DFT results

When the removal of one surface atom as SiCl(g) on initially bare Si(111), with adatoms and rest atoms (2×2), after adsorbing 5.2 Cl per nm² (1.53 nm² cell) is calculated with r2SCAN+rVV10 (remark: not checked against measurements; a rebuilt layer, which a real surface needn't reach; an upper bound), the removal energy (at the easiest site found, with any ligands taken from the surface) is 3.97 eV. When the removal of one surface atom as Si(g) on 4H-SiC(11-20), clean before adsorbing 3.7 O nm⁻² (1.07 nm^2 surface supercell) is calculated with rev-vdW-DF2//r2SCAN+rVV10 (remark: not checked against measurements; a lower structure may exist; a rebuilt layer, which a real surface needn't reach; an upper bound), the removal energy (at the easiest site found, with any ligands taken from the surface) is 8.00 eV. We ran rev-vdW-DF2//r2SCAN+rVV10 on the removal of one surface atom as Ru(g) on initially bare Ru(10-10), after adsorbing 8.7 F per nm² (0.92 nm² cell) (remark: not checked against measurements; an upper bound; its electronic state is in doubt; r2SCAN+rVV10's magnetism here may be an artefact) and found that its removal energy (at the easiest site found, with any ligands taken from the surface) is 7.56 eV. We ran r2SCAN+rVV10 on the removal of one surface atom as W(g) on W(110)-(2×1)-O (0.5 ML, threefold hollow sites) after adsorption of 7.1 Cl atoms/nm² (1.13 nm^2 surface supercell) (remark: not checked against measurements; a rebuilt layer, which a real surface needn't reach; an upper bound) and found that its removal energy (at the easiest site found, with any ligands taken from the surface) is 9.31 eV. When the removal of one surface atom as Nb(g) on Nb(110) slab, initially bare, with I surface coverage of 6.5 atoms per square nanometre (0.92 nm^2 surface supercell) is calculated with r2SCAN+rVV10 (remark: not checked against measurements; an upper bound), the removal energy (at the easiest site found, with any ligands taken from the surface) is 7.84 eV. We ran r2SCAN+rVV10 on the removal of one surface atom as GeBr(g) on Ge(111) with top-site H termination (one H per top Ge atom) and 0.8 Br per nm² substituted for H (1.25 nm^2 surface supercell) (remark: not checked against measurements; an upper bound) and found that its removal energy (at the easiest site found, with any ligands taken from the surface) is 5.06 eV. We ran r2SCAN+rVV10 on the removal of one surface atom as CoCl3(g) on Cl/CoSi2(111) (Si-Co-Si trilayer termination) at 8.2 Cl nm⁻², from the clean surface (1.10 nm^2 surface supercell) (remark: not checked against measurements; an upper bound) and found that its removal energy (at the easiest site found, with any ligands taken from the surface) is 7.15 eV. We ran rev-vdW-DF2//r2SCAN+rVV10 on the removal of one surface atom as AuI3(g) on Au(100) slab, initially bare, with I surface coverage of 8.9 atoms per square nanometre (1.34 nm^2 surface supercell) (remark: not checked against measurements; a rebuilt layer, which a real surface needn't reach; an upper bound) and found that its removal energy (at the easiest site found, with any ligands taken from the surface) is 1.75 eV.